Task: estimate the HSE06 result for a chemically disordered alloy of Sn0.929S0.071O2 (space group P4_2/mnm, tetragonal).
Answer: theoretical electronic band gap Eg with SOC included 2.16 eV

Q: What does r²SCAN give for YZnSn(10-10) surface (space group P6_3/mmc, hexagonal) (0.5 Y (out of 2 Y) termination above Zn (out of ZnSn), Sn (out of ZnSn), 1.5 Y (out of 2 Y) and ZnSn)?
A: The WF is 3.21 eV.

Task: estimate the r²SCAN result for the (10-11) surface of YAg2Zn3 (space group P6/mmm) (ending in half a plane of Zn over Ag).
Answer: WF 4.10 eV

Task: estimate the HSE06 result for the Si vacancy (VSi) in CaTiSiO5 (space group C2/c, monoclinic) (remark: further charges may be stable).
Answer: charge-state transition level (4-/2-) referenced to the VBM 2.29 eV and charge-state transition level (4-/2-) under the CBM 2.40 eV

Q: What does r2SCAN+rVV10 with HSE06 band edges give for interstitial Te in Te2O3F2 (space group P-1) (remark: further charges may be stable)?
A: The unpaired electron count at charge +6 is 0.00, the unpaired electron count at charge +4 is 0.00, the unpaired electron count at charge +2 is 0.00, the unpaired electron count at charge 0 is 0.00, the unpaired electron count at charge -1 is 1 and the unpaired electron count at charge -2 is 0.00.

Q: What does HSE06 give for the F–S complex (FO–SO) in monoclinic HfO2 (remark: F_O–S_O(+7) is lower with its parts further apart; F_O–S_O(+7) may not be converged; the host may rearrange around S_O(+6); S_O(+6) may not be converged; a level of F_O–S_O may be missing)?
A: The complex binding energy for F_{O}^1+ + S_{O}^6+ -> (F_{O}-S_{O})^7+ (positive = bound) is -1.08 eV.

Task: estimate the r2SCAN+rVV10 result for OsHBrCl6 (space group P1, triclinic).
Answer: basal spacing of the crystal 5.25 angstrom and shortest interatomic distance between layers 3.54 angstrom

Q: What does r²SCAN give for a chemically disordered alloy of Bi2O2Te0.625Se0.375 (space group I4/mmm, tetragonal) (remark: The cell didn't keep the structure that is given, since the atoms of one kind of site moved 0.09 Å together, so its values are those of a distorted form)?
A: The average volume per atom is 20.0 A^3/atom.

Task: estimate the r²SCAN result for Ca2Pt2Ag(0 1 1) surface (space group Immm, orthorhombic) (half a layer of Ag termination above Pt).
Answer: surface relaxation Δz of the outer Ag atoms (relative to the slab center, outward positive) -0.13 angstrom

Q: What does r2SCAN+rVV10 give for BiCuF6 (space group C2/m)?
A: The ionisation energy of the monolayer is 8.52 eV, the depth of the monolayer conduction band minimum below the vacuum level is 7.50 eV, the layer thickness between outermost atomic planes is 2.58 angstrom, the basal spacing of the crystal is 3.75 angstrom and the shortest interatomic distance between layers is 2.57 angstrom.

Q: What does r2SCAN with HSE06 band edges give for the Bi vacancy (VBi) in BiSnSbO6 (space group P-31c, trigonal) (growth conditions giving the lowest defect formation energy)?
A: The defect formation enthalpy with the Fermi energy at midgap is 2.98 eV.

Q: What does r²SCAN give for Mn5Sn7(1 0 1) surface (space group I4mm, tetragonal) (half a layer of Sn termination above Sn)?
A: The WF is 4.41 eV.

Task: estimate the HSE06 result for a C atom occupying a P lattice site (CP) in SrCaP2 (space group P-62m, hexagonal) (4h position, fractional coordinates 1/3, 2/3, 0.31).
Answer: charge-state transition level (0/1+) referenced to the VBM 0.52 eV, charge-state transition level (0/1+) under the CBM 0.61 eV, charge-state transition level (1-/0) referenced to the VBM 1.00 eV and charge-state transition level (1-/0) under the CBM 0.13 eV

Q: What does r2SCAN+rVV10 give for the germanium–tellurium anti-site defect pair in Ge4Te3Se (space group R3m, rhombohedral) (charge: 0)?
A: The formation energy of a pair of neighbouring anti-site defects is 1.23 eV.

Q: What does r²SCAN give for MgGa2SnN4(1 0 1) surface (space group I-42m, tetragonal) (half a layer of Mg termination above N)?
A: The occupied surface-state energy relative to the VBM is 0.52 eV, the E_CBM − ESS (lowest unoccupied surface state) is 0.22 eV and the directionally averaged tensile surface stress is 0.6 N/m.

Q: What does r2SCAN with HSE06 band edges give for Zn on the P site (ZnP) in KZn4P3 (space group R-3m, rhombohedral) (Wyckoff site 3b, x = 0, y = 0, z = 0.5) (remark: further charges may be stable)?
A: The unpaired electron count at charge 0 is 1 and the unpaired electron count at charge -1 is 0.00.

Q: What does r²SCAN give for the (105) surface of α-ThSi2-type LaGe2 (space group I41/amd) (ending in Ge over La, Ge and Ge)?
A: The directionally averaged tensile surface stress is 1.3 N/m.

Task: estimate the r²SCAN result for the (100) surface of Ni8Pd (space group I4/mmm) (ending in 3 Ni over Ni2Pd).
Answer: surface energy per unit area 2.39 J/m2

Q: What does r²SCAN give for the (001) surface of CsTbP4O12 (space group P21) (ending in O (out of 3 O) over P, 2 O (out of 3 O) and CsO, from the bulk band edges) (remark: 4f levels left out)?
A: The E_vac − E_VBM is 8.45 eV.

Measurements on SrRuO3 (Pnma) find a work function of 5.3 eV (approximate value).
Q: What does r²SCAN give for SrRuO3(10-11) surface (space group R-3c, rhombohedral) (half a layer of Ru termination above O)?
A: The WF is 3.93 eV.

Task: estimate the r²SCAN result for Li3Ba2NbN4(1 0 -1) surface (space group C2/c, monoclinic) (Ba termination above N, from the bulk band edges).
Answer: E_vac − E_VBM 1.99 eV

Task: estimate the HSE06 result for wurtzite-stannite Cu2HgGeS4(1 2 0) surface (space group Pmn2_1, orthorhombic) (Ge termination above CuS, from the bulk band edges).
Answer: E_vac − E_VBM 5.85 eV

Task: estimate the r²SCAN result for orthorhombic MgGeN2(1 1 0) surface (space group Pna2_1, orthorhombic) (MgN termination above Mg).
Answer: surface energy per unit area 2.37 J/m2

Q: What does HSE06 give for an Al atom occupying a Zn lattice site (AlZn) in HgZnTe2 (space group P-4m2, tetragonal)?
A: The charge-state transition level (0/1+) referenced to the VBM is 0.97 eV and the charge-state transition level (0/1+) under the CBM is 0.00 eV.